First-principles data

## Al4PAs2Sb (#8), (010) surface plane, slab thickness = 10.2 Å
DFT-r2SCAN results
remark: doubtful: it includes the strain energy of another functional's geometry
specific surface energy: 0.77 J m-2

## cubic SrF2 (Fm-3m), (111) surface, 6.6 Å film
WC results
remark: doubtful: it includes the strain energy of another functional's geometry
specific surface energy: 0.36 J m-2
experiment: surface energy = 0.356 J/m² (single crystal, (111) face, cleavage)

## ordered Cd0.5Zn0.5S (#156), (11-20) surface plane, slab thickness = 7.9 Å
PET-OMAD-S (machine-learned potential) results
specific surface energy: 0.35 J m-2

## Mg3Zn2CdO6 (P31m), (10-10) surface, 5.0 Å film
DFT-PBEsol results
specific surface energy: 1.22 J m-2

## Ga2AlN3 (#156), (11-20) surface plane, slab thickness = 6.3 Å
MACE-MPA-0 (machine-learned potential) results
specific surface energy: 1.71 J m-2

## LiRhAl2 (#225), (110) surface plane, slab thickness = 8.5 Å
DFT-r2SCAN results
remark: doubtful: it includes the strain energy of another functional's geometry
specific surface energy: 1.41 J m-2

## CdH2 (#225), (111) surface plane, slab thickness = 8.8 Å
DFT-PBE results
remark: doubtful: it includes the strain energy of another functional's geometry
specific surface energy: 0.09 J m-2

## Hf2ZrMoC4 (#12), (010) surface plane, slab thickness = 4.9 Å
PET-OMat-S (machine-learned potential) results
specific surface energy: 3.04 J m-2

## wurtzite aluminum antimonide, (11-20) surface plane, slab thickness = 8.7 Å
PET-MAD-S 1.6 (machine-learned potential) results
specific surface energy: 0.60 J m-2

## rutile GeO2 (P42/mnm), (100) surface, 8.9 Å film
rigid-ion Morse (force field) results
specific surface energy: 2.10 J m-2

## TiNbRu2 (#123), (110) surface plane, slab thickness = 8.7 Å
DFT-PBEsol results
remark: doubtful: it includes the strain energy of another functional's geometry
specific surface energy: 2.59 J m-2

## InGa2Al2Sb5 (#160), (11-20) surface plane, slab thickness = 6.6 Å
DFT-PBEsol results
specific surface energy: 0.57 J m-2